{"compound": "gaseous AsH2(iPr)", "system": "name: isopropylarsine", "method": "binary-encounter-Bethe (BEB) theory on G0W0 levels//ωB97X-D3(BJ)", "remark": "this method missed its lab check", "σ_max (total electron-impact ionization) [Å²]": 14.0}
{"compound": "low quartz (SiO₂)", "system": "interstitial Li atom paired with Zr substituting for Si (Liᵢ–Zr_Si), lowest formation energy configuration for each q", "method": "DFT (r2SCAN)", "remark": "not checked against measurements", "minimum principal component of the elastic dipole tensor, charge state +1, Fermi level at the valence band maximum (positive for expansion) [eV]": 0.7, "intermediate principal component of the defect elastic dipole in charge state +1, Fermi energy at the valence-band maximum, positive for a defect that expands the host [eV]": 2.8, "largest principal value of the elastic dipole tensor in charge state +1 with the Fermi level at the VBM (positive for lattice expansion) [eV]": 12.6}